DFT results

Within B2GP-PLYP-D3(BJ)//ωB97X-D3(BJ), the gas-phase dissociative ionization e⁻ + SnF(OH) → SnF⁺ + OH + 2 e⁻ (remark: not checked against measurements) is found to have a minimum energy thermochemically required for the reaction at 0 K of 11.34 eV. Within B2GP-PLYP-D3(BJ)//ωB97X-D3(BJ), the gas-phase dissociative ionization e⁻ + Mo(iPr)F5 → Mo(iPr)F4⁺ (as loosely held pieces) + F + 2 e⁻ (remark: not checked against measurements; a ground state's spin is unsure; DFT may falsely share the charge between the ion's pieces) is found to have a minimum energy thermochemically required for the reaction at 0 K of 12.07 eV. Within PBE0-D3(BJ)//ωB97X-D3(BJ), the gas-phase dissociative ionization e⁻ + VCl3(NHMe) → VCl3 + NHMe⁺ (rearranged) + 2 e⁻ (remark: not checked against measurements) is found to have a minimum energy thermochemically required for the reaction at 0 K of 8.87 eV. the gas-phase dissociative electron attachment e⁻ + Se(SiMe3) → Se + SiMe3⁻ was studied in B2GP-PLYP-D3(BJ)//ωB97X-D3(BJ) (remark: not checked against measurements), where its minimum energy thermochemically required for the reaction at 0 K equals 2.65 eV. the gas-phase dissociative electron attachment e⁻ + Zn(CH2SiMe3)Cl → Zn(CH2SiMe3)⁻ + Cl was studied in ωB97M-V//ωB97X-D3(BJ) (remark: not checked against measurements), where its minimum energy thermochemically required for the reaction at 0 K equals 3.59 eV. SiFBr⁻ formation by electron attachment to gas-phase SiFBrI with loss of a neutral iodine atom was studied in CCSD(T)//ωB97X-D3(BJ) (remark: not checked against measurements), where its minimum energy thermochemically required for the reaction at 0 K equals 0.31 eV. Within B2GP-PLYP-D3(BJ)//ωB97X-D3(BJ), the gas-phase dissociative electron attachment e⁻ + Si(O)MeF → SiMeF⁻ + O (remark: not checked against measurements) is found to have a minimum energy thermochemically required for the reaction at 0 K of 5.88 eV. the process e⁻ + P(OH)3 → P(OH)2 + OH⁻ (dissociative attachment, gas phase) was studied in B2GP-PLYP-D3(BJ)//ωB97X-D3(BJ) (remark: not checked against measurements), where its minimum energy thermochemically required for the reaction at 0 K equals 2.68 eV. the gas-phase dissociative electron attachment e⁻ + SnCl(OMe) → Sn(OMe) + Cl⁻ was studied in B2GP-PLYP-D3(BJ)//ωB97X-D3(BJ) (remark: not checked against measurements), where its minimum energy thermochemically required for the reaction at 0 K equals 0.66 eV. Within ωB97M-V//ωB97X-D3(BJ), dissociative ionization of gas-phase FeCl2(CO)3 by electron impact to give FeCl(CO)3⁺ + Cl + 2e⁻ (remark: not checked against measurements; a ground state's spin is unsure) is found to have a minimum energy thermochemically required for the reaction at 0 K of 10.54 eV. the ionizing collision of an electron with a free SiH2(OH)2 molecule producing SiH(OH)2 + H⁺ + 2e was studied in r²SCAN-D4//ωB97X-D3(BJ) (remark: not checked against measurements), where its minimum energy thermochemically required for the reaction at 0 K equals 17.41 eV. Within ωB97M-V//ωB97X-D3(BJ), the gas-phase dissociative ionization e⁻ + SbOBr2 → SbOBr⁺ + Br + 2 e⁻ (remark: not checked against measurements) is found to have a minimum energy thermochemically required for the reaction at 0 K of 10.92 eV. the gas-phase dissociative electron attachment e⁻ + BHCl2 → BHCl + Cl⁻ was studied in r²SCAN-D4//ωB97X-D3(BJ) (remark: not checked against measurements), where its minimum energy thermochemically required for the reaction at 0 K equals 1.53 eV. the gas-phase dissociative electron attachment e⁻ + BMe(NMe2) → B(NMe2) + CH3⁻ was studied in CCSD(T)//ωB97X-D3(BJ) (remark: not checked against measurements), where its minimum energy thermochemically required for the reaction at 0 K equals 2.75 eV. the gas-phase dissociative electron attachment e⁻ + HfCl2(NMe2)2 → HfCl2(NMe2) + NMe2⁻ was studied in B2GP-PLYP-D3(BJ)//ωB97X-D3(BJ) (remark: not checked against measurements), where its minimum energy thermochemically required for the reaction at 0 K equals 3.79 eV. the gas-phase dissociative ionization e⁻ + BMe2(NSi2H6) → BMe2⁺ + NSi2H6 + 2 e⁻ was studied in PBE0-D3(BJ)//ωB97X-D3(BJ) (remark: not checked against measurements), where its minimum energy thermochemically required for the reaction at 0 K equals 11.67 eV. the HfCl2 + F⁻ channel of DEA to gaseous HfFCl2 was studied in r²SCAN-D4//ωB97X-D3(BJ) (remark: not checked against measurements), where its minimum energy thermochemically required for the reaction at 0 K equals 3.73 eV. Within ωB97M-V//ωB97X-D3(BJ), the gas-phase dissociative ionization e⁻ + CF2=CFCH=CH2 → CH2CCFCF2⁺ + H + 2 e⁻ (parent molecule: 1,1,2-trifluoro-1,3-butadiene) is found to have a minimum energy thermochemically required for the reaction at 0 K of 11.87 eV. the dissociative ionization channel e⁻ + FeI2(CO)4 → FeI2(CO)3⁺ + CO + 2e⁻ (gas phase, rearranged cation) was studied in r²SCAN-D4//ωB97X-D3(BJ) (remark: not checked against measurements; a ground state's spin is unsure; lacks the spin-orbit correction), where its minimum energy thermochemically required for the reaction at 0 K equals 10.24 eV. Within r²SCAN-D4//ωB97X-D3(BJ), the gas-phase dissociative electron attachment e⁻ + InMeBr2 → InMeBr⁻ + Br (remark: not checked against measurements) is found to have a minimum energy thermochemically required for the reaction at 0 K of 1.36 eV. the electron-impact fragmentation of HCN gas into the anion CN⁻ and the atomic cation H⁺ (parent molecule: hydrogen cyanide) was studied in B2GP-PLYP-D3(BJ)//ωB97X-D3(BJ) (remark: not checked against measurements), where its minimum energy thermochemically required for the reaction at 0 K equals 15.09 eV. Within B2GP-PLYP-D3(BJ)//ωB97X-D3(BJ), the Ge(SiH3) + H⁻ channel of DEA to gaseous GeH(SiH3) (remark: not checked against measurements) is found to have a minimum energy thermochemically required for the reaction at 0 K of 2.30 eV. Within PBE0-D3(BJ)//ωB97X-D3(BJ), the dissociative (e,2e) reaction of gas-phase HI yielding I⁺ and atomic H (remark: not checked against measurements) is found to have a minimum energy thermochemically required for the reaction at 0 K of 13.30 eV. the gas-phase dissociative ionization e⁻ + C6H5I → C6H4I⁺ (SMILES Ic1[c]cccc1) + H + 2 e⁻ (parent molecule: iodobenzene) was studied in B2GP-PLYP-D3(BJ)//ωB97X-D3(BJ) (remark: this method's mean absolute error is over its lab check's limit), where its minimum energy thermochemically required for the reaction at 0 K equals 13.04 eV.